Simulation summary

| Formula | Symmetry | Theory | Lattice constant a [Å] | Lattice constant c [Å] |
|---|---|---|---|---|
| BaGa3Al4 | P4/mmm | r²SCAN | 4.578 | 8.020 |